Calculated properties

According to PBEsol, CuIr₃ (Cmmm, #65) (+2.4% uniaxial strain along [100]) has a V/N of 13.7 Å³/atom. At the mBEEF level, LuCu₄Au (F-43m, #216) shows a V/N of 14.1 Å³/atom. At the r2SCAN+rVV10+SOC level, CuSc₄AlTe₈ (P-42m, #111) shows a V/N of 34.4 Å³/atom. According to HSE06, CsAuMgTe₂ (Cmme, #67) (+3% biaxial strain in the (010) plane) has a V/N of 38.3 Å³/atom.